Calculated properties

- one H$_{2}$O molecule on suspended graphene containing a single-ring six-atom hole, physically adsorbed: r²SCAN+rVV10 (remark: the molecule can also react with the sheet) out-of-plane distance of the mass center from the middle plane of the sheet 1.67 angstrom, lateral distance of the center of mass from the defect center 0.04 angstrom, angle between the line from the molecule's O to the mean of its H and the normal that points away from the sheet 173 degrees, Bader charge q of the molecule -0.03 e, shortest H(molecule)–C(sheet) distance 2.47 angstrom, l$_{max}$ of the O-H bonds in the molecule 0.969 angstrom
- zinc-blende GaAs [F-43m], Sn on Ga's site next to a vacancy of Ga, in its lowest form at each charge: hybrid DFT (HSE06) (0/−) CTL above the VBM 0.29 eV, pressure coefficient of the (0/-1) transition level relative to the valence band maximum -17 meV/GPa, pressure dependence of the (0/-1) level depth below E$_{C}$, d(E$_{C}$ − E$_{T}$)/dP 134 meV/GPa
- gas-phase dissociative electron attachment e⁻ + RhCp(CO)(thf) → RhCp(CO)⁻ + THF, thf: tetrahydrofuran: r²SCAN-D4//ωB97X-D3(BJ) (remark: not checked against measurements) reaction threshold energy from thermochemistry at 0 K -0.58 eV
- vapor-phase conversion of GeH$_{3}$Cl and SiH$_{4}$ into GeH$_{4}$ and SiH$_{3}$Cl by exchange of ligands: ωB97M-V//ωB97X-D3(BJ) (remark: not checked against measurements) enthalpy change of the reaction at 298 K -21.3 kJ/mol, Δ$_{r}$G(100 °C, 1 bar) -21.1 kJ/mol, Δ$_{r}$G(200 °C, 1 bar) -21.0 kJ/mol, Δ$_{r}$G(300 °C, 1 bar) -20.9 kJ/mol, Δ$_{r}$G(400 °C, 1 bar) -20.8 kJ/mol
- the second intermediate in the aqueous cleavage of the Si-Si bond of SiH2(SiH3)-SiH3 (a cluster model of silicon) by HF2⁻, 2 further explicit waters, etchant at 1 mol/L, associative path; at this point: with the bond broken and a new group on the center: ωB97M-V/SMD//B3LYP-D4 Wiberg bond index of the Si–Si bond to the leaving group 0.31, IAO partial charge of the central Si 0.76 e, leaving-silicon IAO charge -0.07 e, Wiberg bond index (WBI) for the new Si-F bond 0.48
- atomic I adsorbed on Ru(0001) precovered with 1.3 cod per nm², 1.59 nm² cell, cod: 1,5-cyclooctadiene: RPBE//rev-vdW-DF2 (remark: the same calculation in rev-vdW-DF2 missed its lab check on clean surfaces; the clean surface's cell may differ in width) weakening of adsorption relative to the clean surface (positive if weaker) 0.13 eV
- the aqueous oxidation of the Si-Si bond of Si(OH)-Si at a corner of a ten-atom cage cut from silicon and capped with H, as on a (111) face (a cluster model of silicon) by H2O2 with HCl, 3 further explicit waters, etchant at 1 mol/L, its parts already together, multistep oxidation: ωB97M-V/C-PCM//B3LYP-D4 (remark: this method missed its lab check) ΔG of the reactant complex vs. separated reactants (25 °C) 18.6 kJ/mol, Gibbs free energy difference ΔG at 25 °C of transition state 1 (Si-O formation accompanied by H transfer) with respect to the sum of the isolated reactants 98.4 kJ/mol, ΔG(INT) vs. separated reactants (adduct, 25 °C) 90.1 kJ/mol, TS2 free energy relative to the sum of the isolated reactants (Si-O forms as Si-Si and O-O break with H transfer, T = 25 °C) 120.5 kJ/mol, relative Gibbs energy of the post-reaction complex (25 °C, separated reactants as zero) -494.4 kJ/mol
- gas-phase ligand exchange BBr3 + Al(N(CH3)2)3 → BBr2N(CH3)2 + Al(N(CH3)2)2Br: ωB97M-V//ωB97X-D3(BJ) Eckart tunneling correction factor for the highest transition state at 100 °C 1, Eckart tunneling correction factor for the highest transition state at 200 °C 1, Eckart tunneling correction factor for the highest transition state at 300 °C 1, Eckart tunneling correction factor for the highest transition state at 400 °C 1
- hydroxylated α-Al$_{2}$O$_{3}$(0001) (15.3 bridging OH/nm²), surface O atom (bonded to 2 Al, and to Sb of the adsorbate; accepting an H bond from O; level with the adsorbate-free surface's top heavy atom) beside the adsorbed product of the step O-H* + SbCl3 → O-SbCl2* + HCl, surface coverage 0.73 nm⁻²: r²SCAN+rVV10 (remark: the product may have lower forms) O-Al bond length (min) 1.83 angstrom, longest O–Al bond length 1.96 angstrom, surface–adsorbate O–Sb bond length 1.95 angstrom, length of the hydrogen bond accepted from oxygen, measured between H and the acceptor 2.20 angstrom
- Ru2Al3 [I4/mmm], free-standing 0.75 nm diameter [100] nanowire, 10 atoms per repeat, as Al6Ru4: DFT (r2SCAN) (remark: this method missed its lab check on elements' work functions; magnetic here, unlike the bulk, perhaps spuriously) electron work function 4.24 eV
- Zn-doped layered hexagonal BeO (4.17% of cation sites, layers held flat), zero external stress, random alloy modelled by one Be$_{46}$Zn$_{2}$O$_{48}$ SQS: r²SCAN+rVV10 average effective coordination number of Be 3.0, average bond length of Be 1.555 angstrom, average effective coordination number of Zn 3.0, average bond length of Zn 1.822 angstrom, average effective coordination number of O 2.9, average bond length of O 1.557 angstrom
- the reaction CO* → C* + O* on Al-terminated Ni2Al3(10-11): rev-vdW-DF2 (remark: not checked against measurements) reaction energy E$_{rxn}$, non-interacting separate adsorbates -2.45 eV
- amorphous Ga-Zn-O with Ga:Zn = 1:1, Ga atom (bonded to 4 O; 3.60 Å from the defect) at an O vacancy holding one H (charge +1; as H on metal; the missing O was bonded to 2 Ga and 1 Zn; nearest metals Ga at 1.8 Å, Zn at 2.0 Å, Ga at 3.1 Å, Ga at 3.5 Å and Zn at 3.6 Å): DFT (r2SCAN) (remark: such values missed their lab check; a learned potential made the glass) nuclear quadrupole coupling constant C_Q of ⁷¹Ga 26.1 MHz, EFG asymmetry parameter η 0.32
- monoclinic ZrO$_{2}$, La-on-Zr substitution, charge +2, spin 3/2, about C1 symmetry, nucleus: Zr with 7 O at 2.03 to 2.33 Å, 9.43 Å from the atom with the most spin: r²SCAN on HSE06 geometries (remark: a lower, rearranged state exists) e²qQ/h (⁹¹Zr) 24.8 MHz, net unpaired spin inside the atomic Voronoi polyhedron 0.005 electrons
- OH-terminated α-cristobalite SiO$_{2}$(101) bearing 4.9 single Si–OH groups per square nanometer, N atom (in C4H12N2P; bonded to 2 C and P; one of 2 alike) of the adsorbed product of the step O-H* + P(NMe2)3 → O-P(NMe2)2* + HNMe2, surface coverage 0.61 nm⁻²: HSE06 ΔSCF on r²SCAN+rVV10 geometries (remark: its lab check passed, but had no case like this; the product may have lower forms) N 1s core-level binding energy (CLBE, from the surface's pre-adsorption vacuum level, aligned to one measured peak) 404.72 eV
- N on O's site with added H near the interface of amorphous SiO2 on amorphous InGaZnO4 (model 2), 6.4 Å into the amorphous InGaZnO4 from interface 1: TASK (remark: one site in one model; one charge is only metastable; the glass itself may hold the carrier; includes a wider rearrangement of the stack; an unsure charge correction; its depth differs with its charge; the same calculation in HSE06 missed its lab check) defect level (+6/+5) above E$_{V}$ of a-InGaZnO$_{4}$ -0.05 eV
- planar-constrained hexagonal h-ZnO doped with Sn on 2.08% of cation sites and charge-balanced by 2.08% cation vacancies, zero external stress, random alloy modelled by one Zn$_{46}$SnO$_{48}$ SQS: r²SCAN+rVV10 (remark: not checked against measurements) relative energy with respect to the wurtzite phase 76.1 meV per formula unit
- reaction MoH2Cp2* + O* → MoH2(Cp)* + cyclo[CH(O)CHCHCHCH]* on Mo(110) precovered with 6.8 O per nm², slab cell with a surface area of 1.75 nm²: rev-vdW-DF2 (remark: the barrier may be far too high, as the path may not begin at the reactant's lowest pose; the barrier may be too low, as DFT didn't follow the whole path; DFT didn't follow the whole path) transition-state C–O distance for the bond being formed 1.82 angstrom, imaginary frequency of the transition state (magnitude, rigid slab) 443 cm-1, change in forward activation energy on including zero-point energy 0.01 eV
- bare, unpassivated amorphous HfO$_{2}$, S atom (in SH; bonded to H, and to Hf of the surface; accepting an H bond from O) of reacted H2S (split into SH (on Hf) and H (on O)), surface coverage 0.84 nm⁻²: r²SCAN ΔSCF on r²SCAN+rVV10 geometries (remark: not checked against measurements; one small patch, and a learned potential made the glass; other products may be lower) ΔBE(S 2p3/2) vs. gas-phase H$_{2}$S (reference S bonded to 2 H) -3.30 eV, ΔBE_initial(S 2p3/2) vs. S bonded to 2 H in H$_{2}$S(g) -0.96 eV, final-state relaxation contribution to the S 2p3/2 chemical shift from sulfur bonded to 2 hydrogen atoms in the free H$_{2}$S molecule -2.34 eV
- RuSi [#221], Cd-on-Ru substitution, rich limits from the elemental reference phases or the onset of spontaneous vacancy formation, neglecting secondary compound phases: PBEsol on r²SCAN geometries (remark: not checked against measurements; may not be converged with the cell's size) solution energy of Cd under Ru-rich conditions, relative to bulk Cd 4.18 eV, solution energy of Cd under Si-rich conditions, relative to bulk Cd 3.25 eV
- 4H-SiC [P63mc], B on C's site next to Sc on Si's site, 4H polytype, charge 0, on the C site with 4 Si at 1.88 to 1.90 Å and the Si site with 4 C at 1.88 to 1.89 Å, atom: Si with 3 C at 1.86 to 1.91 Å and 1 B at 1.91 Å, 1.9 Å from the defect: PBEsol ΔSCF on r²SCAN geometries (remark: such values missed their lab check; the frozen core may make Si's shifts 10 to 20% too large) Si 2p binding energy shift with respect to the corresponding site in the pristine bulk -0.29 eV, Si 2p BE shift referenced to the mean over Si sites in the pristine host -0.31 eV
- pristine Si$_{0.5}$Ge$_{0.5}$(100) with buckled dimers in a p(2×2) arrangement, Si atom (bonded to 2 H and 2 I) of intact adsorbed SiH2I2, surface coverage 0.82 nm⁻²: r²SCAN on r²SCAN+rVV10 geometries (remark: one random arrangement of the alloy; at best metastable, as a reacted form is lower) Bader charge on Si in the ground state 2.30 e
- aqueous conversion of [Ce(C2H4O7P2)(H2O)4]⁻ (capped trigonal prismatic, doublet, ligand bound by 3 phosphoryl O, protonated at alcohol O) to [Ce(C2H5O7P2)(OH)(H2O)4]⁻ (capped trigonal prismatic, doublet, ligand bound by 2 phosphoryl O, protonated at alcohol O and phosphoryl O), balanced by liquid water; ligand, in any protonation state: 1-hydroxyethane-1,1-diphosphonate: ωB97M-V/SMD//B3LYP-D4 with 12 explicit outer waters and a learned potential's vibrations (remark: not checked against measurements; unsure by about 10 kJ/mol) standard free energy change ΔG° at 25 °C 19.0 kJ/mol
- atomic chlorine adsorbed as a layer on Rh(100), slab cell with a surface area of 1.16 nm²: rev-vdW-DF2 E$_{form}$ per adsorbate (mean, 10.3 nm⁻², Cl$_{2}$(g) reference) -1.79 eV, E$_{form}$ per adsorbate (mean, 13.8 nm⁻², Cl$_{2}$(g) reference) -1.09 eV
- AlRu [#221], Ca diffusion by exchange with a vacancy, substituting for Ru, as a complex with a vacant Ru site: RPBE on r²SCAN geometries (remark: not checked against measurements; an upper bound; activation energies built on it missed their lab check) migration energy for three-dimensional diffusion 2.10 eV, peak energy of the highest impurity–vacancy exchange step, measured from the most strongly bound impurity–vacancy pair 0.78 eV
- missing O atom near the interface of amorphous ZrO$_{2}$ with amorphous Al$_{2}$O$_{3}$, 3-coordinated site (all Zr) in amorphous ZrO$_{2}$, 3.2 Å away from interface 1: DFT (r2SCAN) (remark: one site in one model; shallow levels aren't counted; a lower structure may be missing) preferred charge state for a Fermi level at the valence band top of amorphous ZrO$_{2}$ 2 e, stable charge state at the CBM of amorphous ZrO$_{2}$ 0.00 e
- anatase TiO$_{2}$, Fe-on-Ti substitution, M$_{tot}$ = 5 μ_B at q = -1, M$_{tot}$ = 4 μ_B at q = -2: HISS mass-weighted displacement ΔQ between charge states -1 and -2 1.10 amu^½ Å, largest single-atom relaxation between charge states -1 and -2 0.08 angstrom
- W2N [I41/amd], free-standing 0.75 nm thick (101) film, 12 atomic layers, both faces W-terminated and cut 0.94 Å above the next N/W layer, 300 K, current along [1-1-1]: DFT (r2SCAN) (remark: not checked against measurements; magnetic here, unlike the bulk, perhaps spuriously; functionals differ widely on its moments; another spin state competes) width-normalised Sharvin conductance G$_{Sh}$/W 4.28 G₀/nm, Sharvin conductance per unit cross section G$_{Sh}$/A 0.440 ×10¹⁵ S/m², Sharvin conductance per unit area relative to the bulk value 0.539, fraction of bulk conductivity at the same constant scattering time 0.331, relative contribution of the majority spin channel to the total ballistic conductance 49 %
- *CH$_{3}$CH$_{2}$I → *CH$_{3}$CHI + *H on Ir(111) predosed with chlorine to 7.8 atoms nm⁻², slab cell with a surface area of 1.03 nm²: harmonic transition-state theory on optB88-vdW//rev-vdW-DF2 (remark: the same calculation in rev-vdW-DF2 missed its lab check on clean surfaces' barriers; the barrier may be too high, as the path starts above the reactants' lowest state; the layer rearranges into a higher form than its reference, and a lower one may exist; the search may have missed a lower arrangement of the layer) log10 of the rate constant of the forward reaction in s⁻¹ at 200 °C -4.1, log10 of the rate constant of the forward reaction in s⁻¹ at 300 °C -1.3, log10 of the rate constant of the forward reaction in s⁻¹ at 400 °C 0.7, log10 of the reverse rate coefficient in s⁻¹ per surface site at 300 °C, for unit coverages of the reacting species 6.0, common logarithm of the reaction probability per surface collision from the gas phase at 300 °C, layer blocking not included -13.9
- amorphous In-Ga-Zn oxide (In:Ga:Zn = 2:1:2), In atom (bonded to 6 O; 3.58 Å from the defect) at interstitial H (charge -1; as a hydroxyl; nearest metals In at 2.6 Å, In at 2.6 Å, Zn at 2.8 Å, In at 2.9 Å and Zn at 3.1 Å): DFT (r2SCAN) (remark: not checked against measurements; a learned potential made the glass; it may ionize in a larger cell; metals trap two of the electrons, and in HSE06 such forms are almost never as stable as charge +1; without the cell's charged background, about 0.2 eV higher per unit of positive charge; with the core hole its sign may differ) initial-state contribution to the In 1s binding energy shift from the average over In atoms in the defect-free film 0.06 eV, In 1s binding energy shift in the initial-state approximation, relative to the same atom without the defect 0.15 eV
- diffusion of the Mo self-interstitial along the (103)[010] symmetric tilt grain boundary in C11b MoSi2: DFT (r2SCAN) (remark: not checked against measurements) [010] migration barrier 1.58 eV, [$\bar{3}$01] migration barrier 3.35 eV, lowest-direction migration energy relative to bulk 0.20 eV, migration barrier in the easiest direction minus the bulk's, plus the segregation energy -1.97 eV
- Si(100)-(2×1) with 0.5 ML NH$_{2}$ and 0.5 ML H, one of each on every dimer, NH$_{2}$ on the same side of every dimer in the row, recoil ejection of Si from the surface, θ = 0° kick along the outward normal to Si, anchored by 4 Si-Si bonds, 3.49 Å below the highest atom, 1.18 nm² cell, 0 K: HSE06 on r²SCAN geometries (remark: the same calculation in r2SCAN missed its lab check on differences between elements' cohesive energies) energy cost of removing a neutral silicon atom with all atomic positions fixed 9.08 eV